{"compound": "ZrVNi4Ga2", "space_group": "#123", "method": "RPA@r²SCAN", "VNi2Ga–ZrNi2Ga mixing energy (Fm-3m endmembers as reference) [meV per atom]": -6.120}